Calculated properties

PET-OMAD-S+D3(BJ) (machine-learned potential) predicts that BaSeSO6 (No. 146) (+0.8% equibiaxial strain in (0001)) (remark: without LO-TO splitting) has a maximum zone-center phonon frequency (no LO-TO splitting) of 1224 cm^-1.

HSE06 predicts that Pt3Al (Pm-3m) (-2.25% uniaxial strain along [111]) (remark: without LO-TO splitting) has a maximum zone-center phonon frequency (no LO-TO splitting) of 231 cm^-1.